First-principles data

AlBFe2O5 (space group Pbam, No. 55) / Boltzmann equation in r2SCAN+U / κC/(κP + κC) at T = 600 K (r2SCAN+U phonon BTE): 19.53 % / average phonon linewidth-to-frequency ratio at 600 K from the Boltzmann transport equation with r2SCAN+U: 3.70 %
Gd3FeO6 (gadolinium iron oxide) (space group Cmc21, No. 36) / Boltzmann equation in r2SCAN+U / κC/(κP + κC) at T = 600 K (r2SCAN+U phonon BTE): 21.14 % / average phonon linewidth-to-frequency ratio at 600 K from the Boltzmann transport equation with r2SCAN+U: 4.54 %